rev-vdW-DF2 run on pristine (1̄11) facet of monoclinic-phase ZrO₂, ordered monolayer of the carboxylic acid C8H8O2 (R-COOH → RCOO* + H*, R = benzyl, H* on a surface anion) (remark: not checked against measurements; a small difference, which magnifies errors) finished: reaction energy per additional molecule as coverage goes from 2.25 to 4.51 nm⁻² (negative if favourable) = -1.4 eV